{"formula": "Au3 O4", "sg": "No. 14", "xc": "r2SCAN", "DOS at EF [per eV per atom]": 0.37}
{"formula": "Pt1 Rh3 V4", "sg": "No. 51", "xc": "r2SCAN", "DOS at EF [per eV per atom]": 0.92}